Calculated properties

CrAu2Pd (P4/mmm); SevenNet-0 (machine-learned potential); volume: 17 Å³ per atom
Cs2K2OAt2 (I4/mmm, #139); LDA; volume: 38 Å³ per atom
ordered Mg0.75Hg0.25S (P-43m, #215), at p = 2 GPa; r²SCAN+D4; volume: 22 Å³ per atom
zinc carbide (Zn2C) (P63/mmc, #194), with the lattice vectors of Al2C; r2SCAN (remark: without LO-TO splitting); highest zone-center phonon: 494 cm⁻¹
La-Fe-Ru-Co compound La3FeRu2Co6 (C2/m, #12); PBEsol (remark: doubtful: it relaxed to a cell whose proportions differ from the given one's by over 8%); magnetic moment: 0.6 μB per atom
zirconium carbide (ZrC) (P6/mmm, #191); PBEsol; lowest optical phonon at the zone centre (negative if imaginary): 144.3 cm⁻¹
nickel iron sulfide (NiFeS2) (P-4m2, #115); rVV10; formation energy: -0.5 eV per atom
Cd3As2O8 (P-1, #2); r2SCAN; density: 5.519 g/cm³; mean distance to the nearest neighbour: 1.812 Å; lattice constant a: 5.447 Å; lattice constant b: 5.492 Å; lattice constant c: 7.017 Å; mean distance from the Cd site to its 4 nearest neighbours: 2.239 Å